Calculated properties

r²SCAN gives Ir1 Ni2 Sn4 [C2/m] a mean Bader effective charge QB of Ni of -0.33 e, a mean Bader effective charge QB of Ir of -1.14 e and a mean Bader effective charge QB of Sn of 0.45 e.

r²SCAN gives Y5In2As [I4/mcm] a ratio of absorption cross-section to particle volume for a small sphere suspended in water at wavelengths of 400 to 700 nm of 19 μm²/μm³ and a ratio of absorption cross-section to particle volume for a small sphere suspended in water at wavelengths of 700 to 1350 nm of 4.8 μm²/μm³.

r2SCAN+U predicts that Ge1 In1 O6 W1 [P4_2nm] has an E_f of -1.99 eV atom⁻¹.

r²SCAN gives NdMn6Ge6 [P6/mmm] a μ_net without 4f moments of 0.00 μB per formula unit.

r2SCAN+rVV10 gives Tl4ICl3 [Cmmm] an electric field gradient Vzz at I of 1.79 ×10²¹ V/m², an I-site field-gradient asymmetry parameter of 0.84, a magnitude of the I quadrupole coupling constant of 29.7 MHz and a highest ν_NQR(I) of 8.07 MHz.

r2SCAN+U shifted to the HSE06 gap gives Cl1 Cs3 O14 Te2 V4 [Pnnm] a refractive index n along [100] at λ = 589 nm of 1.89, a b-axis refractive index at 589 nm of 1.91 and a refractive index along the c axis at 589 nm of 1.98.

r²SCAN gives Co2 Ir1 Ni3 [Cmmm] a ρλ figure of merit along the worst transport axis of 12.2 ×10⁻¹⁶ Ω m² and a transport spin polarization Pt of 47 %.

r²SCAN gives Y2Ru2Zn2C [C2/m] a mean Bader effective charge QB of Y of 1.73 e, a mean Bader effective charge QB of Ru of -0.48 e, a mean Bader effective charge QB of Zn of -0.62 e and a mean Bader effective charge QB of C of -1.26 e.